Computed values

## Ti₄CO₅ in #2
DFT-PBEsol results
N(E) within ~0.4 eV of E_F: 0.381 states/eV per atom

## Sc₄Te₅Se in #5
OFR2 results
remark: doubtful: it includes the strain energy of another functional's geometry
ΔH_f: -1.38 eV per atom

## MgBe₇C₄ in #215
DFT (r2SCAN) results
average volume per atom: 7.6 Å^3/atom

## Hf₃Nb₂Mo₃C₄ in #156, Ta_Nb defect (next to 3 Hf, 3 Mo and 6 Nb), 25% Ta-doped
vdW-DF2 results
N(E) within ~0.4 eV of E_F: 0.722 states/eV per atom

## Sr₂MgAu, (110) surface slab, ~8 Å thick, indexed on the ordered crystal's axes, outermost Au replaced by Cu
DFT (r2SCAN) results
E_vac − E_F: 2.52 eV

## AuNiBi in F-43m, Al substituting for Ni, 1 in 8
DFT (r2SCAN) results
remark: doubtful
N(E) within ~0.4 eV of E_F: 0.490 states/eV per atom

## PtTeSe4, neutral Se vacancy (next to 2 Pt and 1 Te) in a sheet, 36-atom cell
hybrid DFT (HSE06) results
theoretical E_gap (HOMO-LUMO): 0.525 eV

## W₂B in #140, P_B defect, substituted fraction x = 1/8
DFT (r2SCAN) results
substitution energy: 0.89 eV